First-principles data

Compound	Symmetry	Method	Remark	Energy of mixing from Ga6PAs2Sb3 and Al6PAs2Sb3 in the Pm structure [meV/atom]
Al4Ga2PAs2Sb3	Pm	TPSS	doubtful: it includes the strain energy of another functional's geometry	8.602